Simulation summary

model 2 of the a-SiO2/a-InGaZnO4 interface with a nearby O vacancy and added H, 1.2 Å into the amorphous InGaZnO4 from interface 1
functional: HSE
remark: one site in one model; the defect moves or rebonds away from this site; a nearby site is lower; a lower structure may be missing; the passivant doesn't stay bonded at the defect; binding against interstitial H probably comes from the glass's unlike sites, not an attraction; an unsure charge correction; its depth differs with its charge; not checked against measurements
binding energy of H relative to interstitial H at 5.0 Å into the amorphous InGaZnO4, positive for bound, E_F at the a-InGaZnO4 midgap: 0.88 eV